Calculated properties

compound	case	functional	remark	result
OH-terminated amorphous Ta₂O₅ (4.7 OH nm⁻²)	reaction [C5H7O2]* + MoCl5 → Cl* + [C5H7O2]MoCl4* at a full inhibitor layer of acetylacetone (enol) (bound by Hacac + OH* → C5H7O2* + H2O; 3.1 per nm²), less one molecule per cell,, 1.27 nm² supercell	HSE06-D3(BJ)//r2SCAN+rVV10	not checked against measurements; one patch of a glass that a learned potential made; the slab has a lower form	transition-state level, with the zero of energy at the separated reactants -0.12 eV; ETS − EIS, with the adsorbed state as initial state (IS) 1.43 eV
OH-terminated amorphous Al₂O₃ (7.2 OH nm⁻²)	reaction [C2H5O]* + Hf(NMe2)4 → NMe2* + [C2H5O]Hf(NMe2)3 (Hf(NMe2)4 = tetrakis(dimethylamido)hafnium) at a full inhibitor layer of ethanol (bound by EtOH + OH* → C2H5O* + H2O; 5.4 per nm²), 1.11 nm² supercell	r2SCAN+rVV10	not checked against measurements; from a constrained structure, not a true saddle; one patch of a glass that a learned potential made; the products lie above the transition state; the slab has a lower form	transition-state level, with the zero of energy at the separated reactants 0.24 eV
OH-terminated amorphous TiO₂ (4.1 OH nm⁻²)	reaction O-H* + Ru(EtCp)2 → O-Ru(EtCp)* + EtCpH (Ru(EtCp)2 = bis(ethylcyclopentadienyl)ruthenium) at a full inhibitor layer of acetylacetone (enol) (bound by Hacac + OH* → C5H7O2* + H2O; 2.0 per nm²), less one molecule per cell,, 1.46 nm² supercell	r2SCAN+rVV10	not checked against measurements; one patch of a glass that a learned potential made	transition-state level, with the zero of energy at the separated reactants 1.46 eV; ETS − EIS, with the adsorbed state as initial state (IS) 2.43 eV; ΔE‡ shift of the TS level by the inhibitor (inhibited − uninhibited, best site on each) 1.05 eV; ΔE_rxn (separated reactants → adsorbed products) 0.25 eV; reaction energy between isolated reactants and isolated products 1.27 eV
bare W(110) slab	reaction Si2Cl6 → Si2Cl5* + Cl*, 1.13 nm² supercell	RPBE//r2SCAN+rVV10	r2SCAN+rVV10 missed its lab check on barriers	transition-state level, with the zero of energy at the separated reactants 1.38 eV
bare Ru(0001)	reaction MoCl5 → MoCl5* (between the inhibitors) at a full inhibitor layer of butanethiol (bound by BuSH → C4H9S* + ½ H2; 5.7 per nm²), less one molecule per cell,, 1.57 nm² cell	rev-vdW-DF2//r2SCAN+rVV10	not checked against measurements; the inhibitors move aside, over an unknown barrier; the top may be a constrained point on the way into the layer	transition-state level, with the zero of energy at the separated reactants -1.23 eV
OH-terminated amorphous SiO₂ (4.1 OH nm⁻²)	reaction O-H* + Ti(NMe2)4 → O-Ti(NMe2)3* + HNMe2 (Ti(NMe2)4 = tetrakis(dimethylamido)titanium) at a full inhibitor layer of acetic acid (bound by AcOH + OH* → C2H3O2* + H2O; 3.4 per nm²), 1.45 nm² supercell	optB88-vdW//r2SCAN+rVV10	not checked against measurements; from a constrained structure, not a true saddle; one patch of a glass that a learned potential made; the slab has a lower form	transition-state level, with the zero of energy at the separated reactants -0.01 eV; ETS − EIS, with the adsorbed state as initial state (IS) 0.97 eV; ΔE‡ shift of the TS level by the inhibitor (inhibited − uninhibited, best site on each) 1.63 eV
amorphous HfO2 with 6.7 OH per nm²	reaction O-H* + Hf(MeCp)2Me(OMe) → O-Hf(MeCp)2Me* + MeOH (Hf(MeCp)2Me(OMe) = methoxo(methyl)bis(methylcyclopentadienyl)hafnium) at a full inhibitor layer of aniline (bound by aniline + OH* → C6H6N* + H2O; 4.2 per nm²), 1.19 nm² cell	r2SCAN+rVV10	not checked against measurements; a surface atom is drawn up, over an unknown barrier; from a constrained structure, not a true saddle; one patch of a glass that a learned potential made	transition-state level, with the zero of energy at the separated reactants 2.94 eV; ETS − EIS, with the adsorbed state as initial state (IS) 3.75 eV; ΔE‡ shift of the TS level by the inhibitor (inhibited − uninhibited, best site on each) 3.65 eV
bare Co(0001)	reaction [C4H9S]* + Ru(EtCp)2 → EtCp* + [C4H9S]Ru(EtCp) (Ru(EtCp)2 = bis(ethylcyclopentadienyl)ruthenium) at a full inhibitor layer of butanethiol (bound by BuSH → C4H9S* + ½ H2; 6.1 per nm²), 1.47 nm² cell	rev-vdW-DF2//r2SCAN+rVV10	not checked against measurements; a structure isn't fully relaxed; a surface atom is drawn up, over an unknown barrier; an inhibitor lifts off the surface, over an unknown barrier; from a constrained structure, not a true saddle	transition-state level, with the zero of energy at the separated reactants 6.64 eV; ETS − EIS, with the adsorbed state as initial state (IS) 7.09 eV
bare TiN(100) slab	reaction [C5H9O2]* + MoCl5 → Cl* + [C5H9O2]MoCl4* at a full inhibitor layer of pivalic acid (bound by tBuCOOH → C5H9O2* + ½ H2; 3.9 per nm²), less one molecule per cell,, 1.78 nm² supercell	rev-vdW-DF2//r2SCAN+rVV10	not checked against measurements; from a constrained structure, not a true saddle	transition-state level, with the zero of energy at the separated reactants 1.65 eV
amorphous InGaZnO4 with 6.9 OH per nm²	reaction O-H* + Si2Cl6 → O-Si(SiCl3)Cl2* + HCl (first ligand exchange; SiCl3 = trichlorosilyl), 1.16 nm² cell	HSE06-D3(BJ)//r2SCAN+rVV10	r2SCAN+rVV10 missed its lab check on barriers; a barrierless path may exist; one patch of a glass that a learned potential made	ΔE‡ measured from the infinitely separated reactants -1.11 eV; Ea,rev (from adsorbed products) 0.35 eV
amorphous Si₂N₂O surface terminated with 1.7 NH₂, 3.4 OH and 3.4 NH groups per nm²	reaction N-H* + Si2H6 → N-SiH2(SiH3)* + H2, 1.18 nm² supercell	ωB97M-V//r2SCAN+rVV10 with a CCSD(T) cluster correction	r2SCAN+rVV10 missed its lab check on barriers; its edge-sharing tetrahedra may be unusually reactive; one patch of a glass that a learned potential made; the slab has a lower form	transition-state level, with the zero of energy at the separated reactants 1.24 eV
bare Mo(110) slab	reaction SiH2(NEt2)2 → C8H21N2Si* + H* (by C-H scission; SiH2(NEt2)2 = bis(diethylamino)silane) at a full inhibitor layer of butanethiol (bound by BuSH → C4H9S* + ½ H2; 5.9 per nm²), 1.54 nm² supercell	rev-vdW-DF2//r2SCAN+rVV10	not checked against measurements; from a constrained structure, not a true saddle	transition-state level, with the zero of energy at the separated reactants 4.76 eV; ETS − EIS, with the adsorbed state as initial state (IS) 5.22 eV; ΔE‡ shift of the TS level by the inhibitor (inhibited − uninhibited, best site on each) 7.33 eV
threefold-coordinated (sp²) amorphous BN	reaction B-N + H2 → B-H + H-N of one molecule with one B-N bond, one scissile bond of 1.48 Å selected for a low-lying transition state, with 3 N around the target B and 3 B around the leaving N, whose other bonds are at 102° and 143° to it	PBE0-D3(BJ) on r2SCAN+rVV10 geometries	barely checked against measurements; the glass is a bond-switching model; probably about 0.2 eV too low, to judge by coupled cluster on molecules; the highest of 3 saddles; the H passes by way of another atom	barrier height ΔE‡ relative to the infinitely separated molecule and glass 0.12 eV; E_act with respect to the molecule's most favorable state next to the bond 0.31 eV
Na₂Si₂O₅ in the amorphous state	reaction Si-O + H2O → Si-OH + H-O of one molecule with one Si-O bond, at one typical 1.63 Å bond of the attacked SiO4 unit, leaving O shared by 2 Si and 1 Na, its other bonds at 117° and 122° to this one	PBE0-D3(BJ) on r2SCAN+rVV10 geometries	barely checked against measurements; a learned potential made the glass; other bonds change too; probably about 0.2 eV too low, to judge by coupled cluster on molecules; the search is unsure in glasses with a metal; the highest of 2 saddles; a higher saddle may lie on the way	barrier height ΔE‡ relative to the infinitely separated molecule and glass 1.28 eV
H-capped silicon (100)-(2×1) surface, one H on each atom of the dimers	reaction Si-H* + Ru(EtCp)2 → Si-Ru(EtCp)* + EtCpH (Ru(EtCp)2 = bis(ethylcyclopentadienyl)ruthenium) at a full inhibitor layer of butylphosphonic acid (bound by BuPO3H2 + H* → PC4H10O3* + H2; 5.1 per nm²), less one molecule per cell,, 1.18 nm² supercell	rev-vdW-DF2//r2SCAN+rVV10	not checked against measurements; a structure isn't fully relaxed; a surface atom is drawn up, over an unknown barrier; from a constrained structure, not a true saddle; its electronic state is in doubt; other bonds change too	transition-state level, with the zero of energy at the separated reactants 5.69 eV; ETS − EIS, with the adsorbed state as initial state (IS) 6.36 eV
H-containing amorphous SiBCN (8 at.% H, simulated as Si₂₈B₂₄N₅₄C₈H₁₀)	reaction B-N + NH3 → B-NH2 + H-N of one molecule with one B-N bond, 3-bond average, typical sites	r2SCAN+rVV10	barely checked against measurements; the glass is a bond-switching model; this glass's gap and easiest reactions may be those of defects; probably about 0.2 eV too low, to judge by coupled cluster on molecules; at some sites the attacked bond doesn't fully break	barrier height ΔE‡ relative to the infinitely separated molecule and glass 1.64 eV